- low-density non-crystalline InGaZnO4 (mass density 5.53 g/cm³), Zn atom (bonded to 4 O; 3.67 Å from the defect) at an O vacancy (charge 0; the missing O was bonded to 1 In and 2 Ga; nearest metals Ga at 1.6 Å, In at 1.7 Å, Ga at 2.5 Å, Zn at 3.0 Å and Ga at 3.5 Å): r2SCAN meta-GGA (remark: not checked against measurements; a learned potential made the glass; with the core hole its sign may differ) Zn 1s XPS binding energy shift (initial-state approximation) referenced to the mean of all Zn sites in the defect-free film -0.24 eV, change in the atom's initial-state Zn 1s binding energy on introducing the defect 0.03 eV